FeGeIr$_{2}$ in Fm-3m was studied in AM05 (remark: doubtful: it includes the strain energy of another functional's geometry), where its E$_{form}$ equals 0.01 eV per atom.

TiPd4Ge3 in I4/mmm was studied in PET-OMat-S (machine-learned potential), where its E$_{form}$ equals -0.40 eV per atom.

Within MACE-MPA-0+D3(BJ) (machine-learned potential), C$_{18}$H$_{10}$Cl$_{2}$O$_{2}$Te$_{2}$ in P-1 is found to have an E$_{form}$ of -0.13 eV per atom.

Mo5RuGe2 in P-4m2 was studied in r2SCAN+D3(BJ)-ATM, where its E$_{form}$ equals -0.09 eV per atom.

Within r2SCAN+rVV10, La$_{3}$Ni$_{2}$Pd in P4/mmm is found to have an E$_{form}$ of -0.36 eV per atom.

Al$_{2}$MgO$_{6}$Sn in P-3m1 was studied in vdW-DF-cx (remark: doubtful: it includes the strain energy of another functional's geometry), where its E$_{form}$ equals -2.57 eV per atom.

Within DFT (PBEsol), NTi$_{4}$ in Cmce is found to have an E$_{form}$ of -0.88 eV per atom.

Hf4CrN4 in I4/m was studied in BLYP (remark: doubtful: it includes the strain energy of another functional's geometry), where its E$_{form}$ equals -1.46 eV per atom.